When the metal atom (of those within 4 Å) whose 1s level changes most at interstitial H (charge +1) in InGaZnO₄ quenched into the amorphous state at 3 K ps⁻¹ is calculated with HSE06 ΔSCF on r²SCAN geometries (remark: not checked against measurements; a learned potential made the glass; without the cell's charged background, about 0.2 eV higher per unit of positive charge; some sites include a lasting rearrangement of the glass), the core-level In 3d binding-energy shift (relative to its element's mean in the defect-free film, mean over the 9 sites where it's bonded to 5 O) is 0.32 eV and the core-level In 3d binding-energy shift (relative to its element's mean in the defect-free film, mean over the 9 sites where it's bonded to 6 O) is 0.08 eV. We ran r²SCAN with HSE06 band edges on the Mnᵢ defect in O₃W (P2₁/c) (in the growth that favours it most, with chemical potentials relative to the elements of -2.4 eV for Mn) (remark: not converged with the cell's size; a lower state may be missing; not checked against measurements) and found that its formation energy with Fermi level at valence band top (charge +5) is -9.28 eV. We ran DFT-r2SCAN on I on C's site in B4C (Cm) (on the 2a site with 4 B neighbours at a mean 1.56 Å) (remark: this charge state isn't settled) and found that its distance from the I atom to its nearest neighbour, B (charge +2) is 2.03 Å, its displacement of the I atom from the lattice site (charge +2) is 0.47 Å, its distance from the I atom to its nearest neighbour, B (charge +1) is 2.03 Å, its displacement of the I atom from the lattice site (charge +1) is 0.49 Å, its distance from the I atom to its nearest neighbour, B (charge -2) is 2.06 Å and its displacement of the I atom from the lattice site (charge -2) is 0.54 Å. When Nb 5-mer on Si(111) with a complete CH₃ termination of one CH₃ on every top Si atom (lowest flat-lying form) is calculated with r²SCAN+rVV10 (remark: may include a change of the surface itself; the flat form isn't level), the shortest Nb-Nb distance within the cluster is 2.17 Å, the shortest distance to a surface H atom is 2.18 Å, the net Bader charge on the cluster is 0.42 e, the net Hirshfeld spin moment on the cluster is 1.1 μB and the adhesion energy against the free cluster frozen in this shape (positive if bound) is 1.20 eV. We ran BEEF-vdW on rescaled rev-vdW-DF2 geometries on inward diffusion of H at the TiN(100) surface (the most weakly bound atom of an adsorbed layer of 9.8 H atoms/nm² (7 per cell), with the others left on the surface, from its most stable site on the surface to that up to 2.15 Å deep) (remark: not checked against measurements; metastable, as a structure with two adatoms bonded lies lower; the saddle leads to a state with another adatom moved; not the effective barrier, as the route passes a lower minimum that would trap the atom) and found that its energy of the saddle point relative to the starting site (without zero-point energy) is 1.72 eV. When Ni-site B in amorphous Ni₅₀Zr₅₀ (mean over sites) is calculated with RPBE on r²SCAN geometries (remark: not checked against measurements; a learned potential made the glass; only 2 sites gave a value), the substitution energy (against bulk B and bulk Ni) is 0.16 eV. When the Be_{Ga}–Be_{Ga} complex in GaN (charge -1, spin 1/2, about Cs symmetry, nucleus: Ga with 4 N at 1.93 to 1.98 Å, 2.88 Å from the atom with the most spin) is calculated with r²SCAN on HSE06 geometries (remark: the isotropic part lacks core polarization; in a test radical the isotropic part was over 25% off the all-electron value), the isotropic ⁶⁹Ga hyperfine coupling a is -8.83 MHz and the axial ⁶⁹Ga hyperfine coupling b (A∥ = a + 2b) is 0.18 MHz. We ran DFT-PBEsol on adsorbed atomic B on the (110) surface of Mo (Im3̄m) (unreconstructed, with the step along [1-11], on the vicinal (5 4 -1) surface with terraces 11.5 Å wide, one B per 8.1 Å of step, with B in the terrace's middle, bonded to 4 Mo of the terrace) and found that its height above the unrelaxed terrace is 1.17 Å and its shortest B-Mo distance is 2.07 Å. We ran r²SCAN molecular dynamics on the recoil ejection of HfF5 from the surface of initially bare amorphous HfO2, then modified (O replaced by 2 F: 7.5 per nm²) (kick along the outward normal to the group HfF5 as a whole with ligands that it shared with its neighbours, which has 2 Hf-F and 4 F-Hf bonds to the surface and whose Hf lies 1.82 Å below the highest atom, 1.19 nm² cell at 0 K, one trajectory after a recoil of 16.5 eV) (remark: may be off, as the trajectory didn't conserve energy well; a learned potential made the glass) and found that its gain in potential energy (at 15.78 fs) is 1.88 eV, its gain in potential energy (at 31.91 fs) is 3.56 eV, its gain in potential energy (at 50.57 fs) is 4.69 eV, its gain in potential energy (at 73.06 fs) is 6.41 eV, its gain in potential energy (at 95.57 fs) is 7.59 eV and its gain in potential energy (at 118.37 fs) is 7.87 eV. When the gas-phase dissociation SbH(iPr)2 → Sb(iPr)2 + H is calculated with CCSD(T)//ωB97X-D3(BJ) (remark: not checked against measurements), the bond dissociation energy at 0 K is 2.82 eV. We ran DFT (LDA) on perovskite CaTiO3 with 2 Nb for Ti and 1 Ca vacancy in 8 formula units (lowest arrangement found, stress-free, space group P1, pseudocubic axes a ≤ b ≤ c) (remark: the same calculation in r2SCAN+rVV10 missed its lab check; the perovskite cell's tilts and polarity may come from its cation order; the cell is polar, so this may be a frozen ferroelectric's response) and found that its soft-mode share of the ionic permittivity along a is 0.10. When the reaction Co(EtCp)2(g) + 5 CH3CH2OH(g) → Co(s) + 5 CH3CHO(g) + 7 C2H4(g) is calculated with ωB97M(2) with measured sublimation enthalpies (remark: the same calculation in ωB97M-V missed its lab check), the reaction enthalpy at 298 K is 7.07 eV. When the dissociation of adsorbed HCOOH into adsorbed CHOH and O on O-precovered Ru(0001) (5.9 O atoms per nm²) (1.02 nm² cell) is calculated with optB88-vdW//rev-vdW-DF2 (remark: the same calculation in rev-vdW-DF2 missed its lab check on clean surfaces' barriers; the barrier may be too high, as the path starts above the reactants' lowest state; any barrier to entering the layer is left out), the energy of the transition state relative to the gas-phase reactant is 0.17 eV. We ran r²SCAN+rVV10 on antipolar orthorhombic (Pbca) Hf0.5Zr0.5O2 with Ba on 3.12% of the cation sites and compensating vacancies on 1.56% of the O sites (clamped to the polar phase's (111) plane at 0% biaxial strain, in its own lowest orientation, one quasi-random Zr16Hf15BaO63 cell) and found that its volume per cation site is 33.80 Å³ and its mean in-plane stress (positive if tensile) is 1.3 GPa. When a short-circuited bottom SrRuO₃(001) (SrO-terminated) / tetragonal P4mm BaTiO₃(001) / top Ag(001) capacitor (17 cation planes thick, ending in TiO2, cubic perovskite SrRuO3 and fcc Ag strained to fit the film, abrupt single-domain model, polarized away from the top interface, at the interface that the polarization points toward) is calculated with r²SCAN+rVV10 (remark: not checked against measurements), the areal density of contacts from the film's Ti to the electrode's Sr is 25.4 per nm², the shortest length of contacts from the film's Ti to the electrode's Sr is 3.41 Å, the mean length of contacts from the film's Ti to the electrode's Sr is 3.41 Å, the areal density of contacts from the film's Ba to the electrode's Sr is 6.4 per nm², the shortest length of contacts from the film's Ba to the electrode's Sr is 4.01 Å and the mean length of contacts from the film's Ba to the electrode's Sr is 4.01 Å. We ran r²SCAN+rVV10 on the band of the rock of CH3 bonded to C (2 modes per cell) at the reacting site after the step O-H* + SiMe3(NEt2) → O-SiMe2(NEt2)* + CH4 on OH-terminated amorphous SiO₂ (4.1 OH nm⁻²) (1.5 nm² cell) (remark: not checked against measurements; one small patch, and a learned potential made the glass; the product may have lower forms) and found that its infrared intensity (per cell, field normal to the surface) is 15 km/mol. We ran DFT-r2SCAN on a Ga atom (with a share of the trapped electrons; neighbours O at 1.89, 1.90 and 1.97 Å; nearest metal Ga at 2.43 Å; 1.75 Å from the defect) at an O vacancy holding one H (charge -1; as H on metal; the missing O was bonded to 3 Ga; nearest metals Ga at 1.2 Å, Ga at 1.8 Å, Ga at 2.8 Å, Ga at 2.9 Å and Zn at 3.5 Å) in amorphous gallium-zinc oxide (2:1 Ga:Zn) (remark: such values missed their lab check; a learned potential made the glass; metals trap two of the electrons) and found that its quadrupole coupling C_Q of ⁷¹Ga is -25.7 MHz and its field-gradient asymmetry η is 0.74. We ran r²SCAN+rVV10//rev-vdW-DF2 on the reaction SiH* → H* + Si* on Si-terminated Mo3Si(110) precovered with 8.9 C per nm² (1.35 nm² cell) (remark: the same calculation in rev-vdW-DF2 missed its lab check on clean surfaces' barriers; the barrier may be far too high, as the path may not begin at the reactant's lowest pose; the surface itself rearranges; the layer rearranges into a higher form than its reference, and a lower one may exist; may include a further rebuilding of the surface) and found that its energy of the transition state less that on the clean surface, both relative to the gas is 1.24 eV. When the gas-phase ion-pair formation e⁻ + Te(OH)(OtBu) → Te(OH)⁻ + OtBu⁺ (rearranged) + e⁻ is calculated with ωB97M-V//ωB97X-D3(BJ) (remark: not checked against measurements), the thermochemical threshold energy at 0 K is 6.47 eV. When a free-standing 1.1 nm thick (111) film of OsSi (Pm3̄m) (13 atomic layers, both faces Si-terminated) is calculated with RPBE on rescaled r²SCAN geometries, the density of states at the Fermi level is 0.335 states/(eV atom). We ran optB88-vdW on rev-vdW-DF2 geometries on an ordered monolayer of the phosphonic acid C11H26NO3P (R-PO(OH)2 → RPO3H* + ½ H2, R = 11-aminoundecyl) on (111) face of bare iridium (4.49 molecules per nm², 2 per cell) (remark: not checked against measurements; a thicker slab probably binds a little more strongly) and found that its reaction energy per molecule (from the uncoated surface and the gas, negative if favourable) is -2.71 eV. We ran ωB97M-V//ωB97X-D3(BJ) on the gas-phase reaction Ti(NH₂)₃I + NH₃ → Ti(NH₂)₄ + HI (remark: this method missed its lab check on transition metals' reaction enthalpies) and found that its reaction enthalpy at 298 K is 87.8 kJ/mol, its Gibbs energy of reaction at 100 °C and 1 bar is 85.9 kJ/mol, its Gibbs energy of reaction at 200 °C and 1 bar is 84.9 kJ/mol, its Gibbs energy of reaction at 300 °C and 1 bar is 83.6 kJ/mol and its Gibbs energy of reaction at 400 °C and 1 bar is 82.1 kJ/mol. We ran r²SCAN on HSE06 geometries on Al on Zr's site next to N on O's site in monoclinic ZrO2 (P21/c) (charge +3, spin 1/2, on the O site with 3 Zr at a mean 2.09 Å, about C1 symmetry, nucleus: N with 2 O at 1.30 to 1.35 Å, 1 Al at 1.92 Å and 1 Zr at 2.86 Å, part of the defect and with the most spin) and found that its quadrupole coupling eQVzz/h of ¹⁴N is 4.78 MHz and its net spin on the atom (in its Voronoi cell) is 0.545 electrons. We ran DFT-r2SCAN on an O atom (bonded to 3 Ga; 3.41 Å from the defect) at interstitial H (charge +1; as a hydroxyl; nearest metals Ga at 2.3 Å, Ga at 2.4 Å, Ga at 2.7 Å, Ga at 3.0 Å and Ga at 3.0 Å) in amorphous multicomponent oxide with In, Ga and Zn cations in a mole ratio of 1:4:1 (remark: such values missed their lab check; a learned potential made the glass) and found that its quadrupole coupling C_Q of ¹⁷O is 6.42 MHz and its field-gradient asymmetry η is 0.17.